Simulation summary

orthorhombic AgMg2Sn2 in #65
functional: r²SCAN
interband ε_2 at 3 eV: 5.9
interband ε_2 at 5 eV: 2.6

tetragonal La3Pd12Sn in #123
functional: r²SCAN
interband ε_2 at 3 eV: 17
interband ε_2 at 5 eV: 11

tetragonal AuHf2Nb2 in #139
functional: r²SCAN
interband ε_2 at 3 eV: 14
interband ε_2 at 5 eV: 10

orthorhombic Ag2CaSe4Sn in #74
functional: r²SCAN
interband ε_2 at 3 eV: 6.0
interband ε_2 at 5 eV: 7.3

TiNb3Mo in Cm
functional: r²SCAN
interband ε_2 at 3 eV: 18
interband ε_2 at 5 eV: 16

tetragonal BaGaMgPt2 in #119
functional: r²SCAN
interband ε_2 at 3 eV: 9.6
interband ε_2 at 5 eV: 4.7

orthorhombic CoMn3V4 in #47
functional: r²SCAN
interband ε_2 at 3 eV: 25
interband ε_2 at 5 eV: 10

ScPd14Au in P4/mmm
functional: r²SCAN
interband ε_2 at 0.5 eV: 101
interband ε_2 at 0.75 eV: 66
interband ε_2 at 1 eV: 47
interband ε_2 at 1.25 eV: 39
interband ε_2 at 1.5 eV: 30
interband ε_2 at 2 eV: 18

tetragonal MgRu5Si2Y2 in #127
functional: r²SCAN
interband ε_2 at 0.5 eV: 67
interband ε_2 at 0.75 eV: 50
interband ε_2 at 1 eV: 25
interband ε_2 at 1.25 eV: 17
interband ε_2 at 1.5 eV: 17
interband ε_2 at 2 eV: 14

La8RhAl2 in Immm
functional: r²SCAN
interband ε_2 at 0.5 eV: 89
interband ε_2 at 0.75 eV: 60
interband ε_2 at 1 eV: 47
interband ε_2 at 1.25 eV: 43
interband ε_2 at 1.5 eV: 33
interband ε_2 at 2 eV: 23

La4Pt3Au in Pmm2
functional: r²SCAN
interband ε_2 at 0.5 eV: 48
interband ε_2 at 0.75 eV: 24
interband ε_2 at 1 eV: 18
interband ε_2 at 1.25 eV: 14
interband ε_2 at 1.5 eV: 12
interband ε_2 at 2 eV: 9.5

orthorhombic Ag2CaSn in #59
functional: r²SCAN
interband ε_2 at 3 eV: 9.7
interband ε_2 at 5 eV: 4.6

Zr2Co3Sn in P63/mmc
functional: r²SCAN
interband ε_2 at 0.5 eV: 84
interband ε_2 at 0.75 eV: 65
interband ε_2 at 1 eV: 58
interband ε_2 at 1.25 eV: 29
interband ε_2 at 1.5 eV: 24
interband ε_2 at 2 eV: 23

TaWNi6 in Pmm2
functional: r²SCAN
interband ε_2 at 0.5 eV: 39
interband ε_2 at 0.75 eV: 31
interband ε_2 at 1 eV: 35
interband ε_2 at 1.25 eV: 34
interband ε_2 at 1.5 eV: 33
interband ε_2 at 2 eV: 34

tetragonal CuLa2 in #139
functional: r²SCAN
interband ε_2 at 0.5 eV: 36
interband ε_2 at 0.75 eV: 45
interband ε_2 at 1 eV: 37
interband ε_2 at 1.25 eV: 32
interband ε_2 at 1.5 eV: 30
interband ε_2 at 2 eV: 20

SrCa2Pt2 in Cmc21
functional: r²SCAN
interband ε_2 at 0.5 eV: 63
interband ε_2 at 0.75 eV: 43
interband ε_2 at 1 eV: 27
interband ε_2 at 1.25 eV: 24
interband ε_2 at 1.5 eV: 13
interband ε_2 at 2 eV: 12